Computed values

reaction H2* → 2 H* on Si-terminated PtSi(011) (axes b < a < c) precovered with 15.8 Si per nm², lateral cell area: 1.58 nm² by harmonic transition-state theory on RPBE//rev-vdW-DF2 (remark: the search may have missed a lower arrangement of the layer) → log10 of the forward rate constant in s⁻¹ (200 °C) 1.7, log10 of the forward rate constant in s⁻¹ (300 °C) 3.0, log10 of the forward rate constant in s⁻¹ (400 °C) 3.9, log10 of the reaction probability per collision from the gas (300 °C) -8.8
gallium nitride (GaN), Mn–Be defect pair (Mn_{Ga}–Be_{i}), charge +2, spin 2, about Cs symmetry, nucleus: Ga with 4 N at 1.93 to 1.97 Å, 3.2 Å from the atom with the most spin, mean of 2 alike by DD-PBE0 on HSE06 geometries (remark: the isotropic part lacks core polarization) → isotropic ⁶⁹Ga hyperfine coupling a 17.6 MHz, axial ⁶⁹Ga hyperfine coupling b (A∥ = a + 2b) 1.27 MHz
gaseous Si(CF3)Cl2, name: dichloro(trifluoromethyl)silicon by G0W0@ωB97X-D3(BJ)//ωB97X-D3(BJ) (remark: not checked against measurements) → binding energy of occupied level 1 (counted from the highest, with levels of like energy grouped) 9.7 eV, binding energy of occupied level 2 (counted from the highest, with levels of like energy grouped) 12.4 eV, binding energy of occupied level 3 (counted from the highest, with levels of like energy grouped) 12.6 eV, binding energy of occupied level 4 (counted from the highest, with levels of like energy grouped) 12.6 eV, binding energy of occupied level 5 (counted from the highest, with levels of like energy grouped) 13.0 eV, binding energy of occupied level 6 (counted from the highest, with levels of like energy grouped) 13.5 eV
polar orthorhombic (Pca21) Hf0.5Zr0.5O2 with Zn on 3.12% of the cation sites and compensating vacancies on 1.56% of the O sites, (111) film at +2% biaxial strain, one quasi-random Zr16Hf15ZnO63 cell by r2SCAN+rVV10 → mean Bader charge of Zn 1.36 e, mean Bader charge of Hf 2.73 e, mean Bader charge of Zr 2.69 e, mean Bader charge of O -1.35 e
transition state for the gas-phase abstraction reaction IrH(PF3)4 + NH2 → Ir(PF3)4 + NH3, on the doublet surface by ωB97X-D3(BJ) → magnitude of the imaginary frequency 200 cm-1, total Hirshfeld charge on the first reactant's atoms 0.00 e, net spin population on the first reactant's atoms 0.18
a-In–Ga–Zn–O with cation ratio In:Ga:Zn = 5:1:3, O atom (bonded to 2 In, 1 Ga and 1 Zn; 2.54 Å from the defect) at an O vacancy (charge +2; the missing O was bonded to 2 In and 2 Zn; nearest metals In at 2.3 Å, In at 2.5 Å, Zn at 2.5 Å, Zn at 2.7 Å and Zn at 2.8 Å) by DFT-r2SCAN (remark: not checked against measurements; a learned potential made the glass; includes a lasting rearrangement of the glass; without the cell's charged background, about 0.2 eV higher per unit of positive charge; with the core hole its sign may differ) → initial-state O 1s binding-energy shift (relative to its element's mean in the defect-free film) 0.64 eV, initial-state O 1s binding-energy shift (relative to the same atom without the defect) 0.26 eV
tungsten disulfide (WS2) (P63/mmc), 2H phase, stretched in the [2-1-10] direction, transverse and shear stresses relaxed by r2SCAN+rVV10 → volume change (at 15% tensile strain) 6.9 %
V_O near the a-La2O3/a-SiO2 interface, 3.3 Å deep in a-SiO2 from interface 1, bonded to 2 Si, for EF at the valence band edge of a-La2O3 and O2 molecules as the reservoir by DFT-r2SCAN (remark: one site in one model; not checked against measurements) → formation energy (charge +2) 6.19 eV, formation energy (charge +1) 6.49 eV, formation energy (charge 0) 6.13 eV, formation energy (charge -1) 9.64 eV